Calculated properties

HSE06 run on extra H atom at an interstitial site near the amorphous HfO2/amorphous InGa3Zn2O8 interface, amorphous HfO2 layer, 3.8 Å away from interface 2, bonded to 1 oxygen when the charge is +1 and to 3 hafnium when it is -1 (remark: one site in one model; shallow levels aren't counted) finished: thermodynamically stable charge state for all Fermi levels in the gap of amorphous InGa3Zn2O8 = 1 e
r2SCAN run on Al_Ga + H near the interface of amorphous Al2O3 on amorphous InGa3Zn2O8, 2.1 Å from interface 1 on the amorphous InGa3Zn2O8 side (remark: one site in one model; shallow levels aren't counted) finished: thermodynamically stable charge state for all Fermi levels in the gap of amorphous InGa3Zn2O8 = 1 e